DFT results

Calculations on Al on Ga's site next to interstitial N in wurtzite GaN (P63mc) (charge +1, spin 1, about Cs symmetry) with DD-PBE0 on HSE06 geometries yield a combined contribution of all aluminum atoms to the net spin magnetisation of 0.04 electrons, a combined contribution of all gallium atoms to the net spin magnetisation of 0.12 electrons and a combined contribution of all nitrogen atoms to the net spin magnetisation of 1.84 electrons.